Calculated properties

crystal & space group & system & functional & remark & result \\
\hline
Tl2CO3 & C2/m & (201) surface, ending in Tl over O & r²SCAN+rVV10 & - & surface relaxation Δz of the outer Tl atoms (relative to the slab center, outward positive) 0.01 Å \\
HoCuS2 & Pnma & Zr on Ho's site & HSE06 & further charges may be stable; 4f levels left out & (+/0) charge transition level above the VBM 1.79 eV; (+/0) charge transition level below the CBM 0.84 eV; (0/−) charge transition level above the VBM 2.48 eV; (0/−) charge transition level below the CBM 0.14 eV \\
Cu2Ga2SeS3 & C2 & (20-1) surface, ending in S over Ga, from the bulk band edges & HSE06 & - & valence band maximum below the vacuum level 6.0 eV \\
Nb2InC MAX phase & - & (10-10) face, terminated by In (out of Nb2In), with 2 Nb (out of Nb2In) and 2 C beneath & r²SCAN & - & surface relaxation Δz of the outer In atoms (relative to the slab center, outward positive) -0.02 Å \\
ordered MgSe0.5S0.5 & No. 166 & - & r²SCAN & - & ΔHf -1.6 eV per atom \\
AgCuHgGeS4 & I-4 & Tm on Hg's site & DD-RSH-CAM & 4f levels left out & (+/0) charge transition level above the VBM 1.34 eV; (+/0) charge transition level below the CBM 0.00 eV \\
TiGeO4 & No. 14 & hole trapped by its own lattice distortion & r²SCAN & - & polaron self-trapping energy 0.10 eV; Et − Ev 0.72 eV; lattice deformation energy 0.62 eV \\
magnesium mercury selenide MgHg2Se3 & No. 44 & Se on the Hg site & HSE06 & further charges may be stable & (2+/+) charge transition level above the VBM 0.23 eV; (2+/+) charge transition level below the CBM 0.74 eV; (+/0) charge transition level above the VBM 0.40 eV; (+/0) charge transition level below the CBM 0.57 eV \\